crystal	space group	system	experiment	method	remark	result
As2Cd3I2Mn	P3m1	ferromagnetically ordered	-	DFT (r2SCAN)	doubtful: it includes the strain energy of another functional's geometry	formation energy from the elements -0.38 eV/atom
Al2As4Ga3Sb	R3m	+2.4% (0001) biaxial strain, out-of-plane dimension fixed	-	DFT (r2SCAN)	-	calculated minimum vertical band gap 0.218 eV
antifluorite GeMg2	-	-	band gap = 0.57 eV (0 K, indirect)	GW (G0W0 from PBE)	-	calculated energy gap 0.51 eV
Ta3S4	C2/m	+2% uniaxial strain along [100], other dimensions held	-	DFT-PBE	-	N(E) within ~0.2 eV of E_F 0.411 states/eV per atom; E_strain 3.896 meV/atom; uniaxial stress (+ tensile, − compressive) 3.474 GPa
Al2HfO6Pb	P4/mmm	-	-	DFT (r2SCAN)	-	electron band mass 0.56 m_0
SrLaAuSi3	Amm2	-	-	DFT (r2SCAN)	-	crystal density 6.092 g/cm³; average nearest-neighbor distance ⟨d_NN⟩ 2.677 angstrom; lattice parameter a 4.264 angstrom; b-axis length 9.021 angstrom; c-axis lattice parameter 14.39 angstrom; average nearest-neighbor distance at the 12-coordinate Sr site 3.325 angstrom
Co3GeNb3Si2	P-6	-	-	DFT (LDA)	-	N(E) within ~0.2 eV of E_F 0.885 states/eV per atom
AuI4Na3	R-3m	-	-	DFT-PBE	-	mean atomic volume 33.0 Å3/atom